1. As-substituted ZnSe (F-43m, Se-site dopant fraction 6.25%, dopant concentration 1.4×10²¹ cm⁻³), periodic array of neutral dopants, at the undoped r2SCAN lattice, no spin-orbit coupling: TASK on r²SCAN geometries (remark: the same calculation in HSE06 missed its lab check) increase in the optical absorption threshold energy 0.183 eV
2. heavily doped InGaZnO₄ (R3m) in which 1.4×10²¹ bromine atoms per cm³ replace 2.78% of the oxygen atoms, crystal with Ga and Zn in separate layers, periodic array of neutral dopants, site beside 1 Ga and 3 Zn, at the undoped r2SCAN lattice, site symmetry m, no spin-orbit coupling: HSE06 on r²SCAN geometries (remark: this method missed its lab check) Burstein–Moss shift of the undoped host at the same electron concentration in the rigid-band approximation 1.341 eV, m*_e,opt of the undoped host in the RBA at matched carrier density 0.455 mₑ, unscreened plasma frequency ħω_p (rigid-band model of the undoped host, same electron density) 2.03 eV
3. AlN (P63mc) at a doping level of 1.3×10²¹ cm⁻³ (2.78% substitution of N by O), periodic array of neutral dopants, at the undoped r2SCAN lattice, no spin-orbit coupling: LAK on r²SCAN geometries (remark: the same calculation in HSE06 missed its lab check) Burstein–Moss shift of the undoped host at the same electron concentration in the rigid-band approximation 0.952 eV, m*_e,opt of the undoped host in the RBA at matched carrier density 0.501 mₑ, unscreened plasma frequency ħω_p (rigid-band model of the undoped host, same electron density) 1.92 eV
4. ZnTe (F-43m) with Cl on 1.56% of the Te sites (2.8×10²⁰ cm⁻³), periodic array of neutral dopants, at the undoped r2SCAN+rVV10 lattice, no spin-orbit coupling: LAK on r²SCAN geometries (remark: the same calculation in HSE06 missed its lab check) Burstein–Moss shift of the undoped host at the same electron concentration in the rigid-band approximation 0.435 eV, m*_e,opt of the undoped host in the RBA at matched carrier density 0.234 mₑ, unscreened plasma frequency ħω_p (rigid-band model of the undoped host, same electron density) 1.28 eV